Within PBEsol, Hf2SiN3 (C2/m) is found to have an E_form of -1.23 eV per atom.
Within LDA, In3NiSn (Cm) is found to have an E_form of 0.06 eV per atom.
CdTiO2S (P4/mmm) was studied in MACE-MPA-0 (machine-learned potential), where its E_form equals -1.80 eV per atom.
InGaAl2O6 (Cm) was studied in PBE (remark: doubtful: it includes the strain energy of another functional's geometry), where its E_form equals -2.29 eV per atom.